Computed values

We ran ωB97M(2)//PBE0-D3(BJ) on the gas-phase reaction RuCp(dmpd) + H2 → Ru(dmpd)H + CpH (dmpd: 2,4-dimethylpentadienyl) (remark: not checked against measurements; the saddle lies below the separated products; oxidative addition wasn't searched) and found that its one-step enthalpic barrier at 298 K, measured from the isolated reactants is 198.6 kJ mol⁻¹.

We ran HSE06 hybrid DFT on wurtzite Al0.67Sc0.33N with B on 4.17% of the cation sites (stress-free, one quasi-random Al30Sc16B2N48 cell) and found that its ε⊥^S (static, E ⊥ c) is 9.53 and its ε33^S (static) is 14.70.

We ran DD-RSH-CAM on Br on Se's site in As2Se3 (space group C2/m) (on the 4i site with 3 As neighbours at a mean 2.62 Å) (remark: this method missed its lab check) and found that its trap level Et − Ev (+/−) is 0.80 eV and its trap depth Ec − Et (+/−) is 0.14 eV.

When the band of the wag of CH2 bonded to C and Si (mixed with the rock of CH3 bonded to C; one mode per cell) at the reacting site after the step O-H* + Si(nPr)(OMe)3 → O-Si(nPr)(OMe)2* + MeOH on α-cristobalite SiO2(101) with 4.9 single silanols per nm² (1.6 nm² cell) is calculated with r2SCAN+rVV10 (remark: not checked against measurements; the product may have lower forms), the IR intensity per cell with the field normal to the surface is 1.9 km/mol.

We ran HSE06 hybrid DFT on the carbon–fluorine complex (C(O)–F(O)) in HfZrO₄ (space group Pc, monoclinic) (chemically ordered alloy, most stable configuration at every charge state) (remark: the supercell may bias an open shell's anisotropy; not checked against measurements) and found that its change in charged-state formation energy at EF = VBM, q = -2, hydrostatic ΔV/V = -1.5% is 212 meV, its change in charged-state formation energy at EF = VBM, q = -2, hydrostatic ΔV/V = +1.5% is -193 meV, its change in defect formation energy at -2% biaxial strain in the (001) plane for charge state -2, with the Fermi level at the VBM is 243 meV, its change in defect formation energy at +2% biaxial strain in the (001) plane for charge state -2, with the Fermi level at the VBM is -212 meV, its formation energy change ΔE_form at the VBM for defect charge -2 (uniaxial stress ∥ [100], -1% strain) is -28 meV and its formation energy change ΔE_form at the VBM for defect charge -2 (uniaxial stress ∥ [100], +1% strain) is 30 meV.

When an O atom (neighbours In at 2.02 Å (which has 5 O), In at 2.04 Å (5 O), In at 2.15 Å (4 O); 3.19 Å from the defect) at an O vacancy (charge 0; the missing O was bonded to 2 In and 1 Ga; nearest metals In at 1.7 Å, In at 1.8 Å, Ga at 2.2 Å, In at 3.6 Å and Zn at 3.8 Å) in amorphous oxide with a metal composition of In:Ga:Zn = 10:1:1 is calculated with r2SCAN meta-GGA (remark: such values missed their lab check; a learned potential made the glass; it may ionize in a larger cell), the nuclear quadrupole coupling constant C_Q of ¹⁷O is 4.42 MHz and the quadrupole asymmetry parameter η is 0.47.

We ran HSE06 on r2SCAN geometries on the 24 Ga atoms in melt-quenched amorphous InGaZnO₄ (quench rate 270 K/ps) (melt-quench model no. 4, without defects) (remark: such values missed their lab check; a learned potential made the glass) and found that its avg. ⁷¹Ga QCC magnitude (C_Q, all sites) is 15.8 MHz, its mean abs(C_Q) of ⁷¹Ga (12 sites, Ga–O CN = 4) is 16.1 MHz and its mean abs(C_Q) of ⁷¹Ga (11 sites, Ga–O CN = 5) is 14.6 MHz.

We ran r2SCAN+rVV10//rev-vdW-DF2 on the formation of TiBr* and HBr* from TiBr₂* and H* on the silicon-terminated TiSi(210) surface (indexed with b < c < a) (remark: the same calculation in rev-vdW-DF2 missed its lab check; the saddle is mainly another motion than the bond's breaking) and found that its reaction barrier referenced to the separately adsorbed reactants is 2.53 eV.

We ran r2SCAN-D4//ωB97X-D3(BJ) on the gas-phase ion-pair formation e⁻ + C2H5Cl → CH2Cl⁺ + CH3⁻ + e⁻ (parent molecule: chloroethane) (remark: not checked against measurements) and found that its thermochemical threshold at 0 K is 12.47 eV.

When the reaction Cu(CH3CN)* + 2 Cl* → Cu vacancy + CuCl2(CH3CN)(g) at a top Cu atom (originally bonded to 4 Cl) on CuCl₂ (001) (1.67 nm^2 surface supercell) is calculated with r2SCAN+rVV10 (remark: not checked against measurements; a lower magnetic state may exist; a state may be metastable; another spin state is close in energy; includes a change of distant moments), the energy cost of releasing the etch product from the surface into the gas phase is 2.37 eV.

We ran r2SCAN meta-GGA on H interstitial near the Si₃N₄–Si(001) interface (0.3 Å into the Si from interface 2, bonded to 1 N at charge +1, bonded to 1 N at charge -1, Fermi level at the VBM of Si, against H2 molecules) (remark: one site in one model; not checked against measurements) and found that its defect formation energy in charge state +1 is -0.06 eV.

We ran ωB97M-V without VV10//ωB97X-D3(BJ) on gaseous VI3 (name: vanadium triiodide) and found that its μ_tot is 0.33 D.